formula, space group, functional, result
tetragonal Sr₃Ta₂O₇, I4/mmm, r²SCAN, volume 14 Å^3/atom
orthorhombic BaMgF₄, Cmcm, r²SCAN, Ba 5p electron count per atom (filled states) 5.9; occupied Ba 5p band center relative to the valence band maximum -8.34 eV; F 2p electron count per atom (filled states) 5.8; occupied F 2p band center relative to the valence band maximum -1.08 eV
monoclinic Sr₃Rh₃P, C2/m, r²SCAN, reflectivity at 450 nm 46 %; reflectivity at 550 nm 47 %; reflectivity at 633 nm 46 %; reflectivity at 650 nm 46 %
Ba3Al2ThO8, P-3m1, r²SCAN, density-of-states mass of conduction electrons 0.50 m0; NC (300 K) 8.8e+18 per cm³; ΔE to next CB 0.17 eV; hole effective mass 5.5 m0; density of states effective mass of holes 8.0 m0; effective valence band density of states (300 K) 5.7e+20 per cm³
Ba3Zn2(BO3)3F, Pnma, HSE, calculated direct gap Eg^dir 5.42 eV; calculated Eg^SOC 5.43 eV
Ag2TiV2Te6, C2/m, r2SCAN+rVV10, electronic density of states N(EF) with SO coupling 0.25 per eV per atom
monoclinic Sn₆PSe₃S₂, C2/m, r2SCAN+rVV10, Vzz(P) -0.94 ×10²¹ V/m²; quadrupole asymmetry parameter for phosphorus 0.74; Vzz(S) -1.18 ×10²¹ V/m²; quadrupole asymmetry parameter for sulfur 0.24; absolute value of eQV_zz/h at the sulfur nucleus 1.98 MHz; highest zero-field quadrupole resonance frequency of the S nuclei 0.999 MHz
monoclinic CaV₂(PO₄)₃, C2, r2SCAN+U, net magnetic moment μ 0.0 μB per atom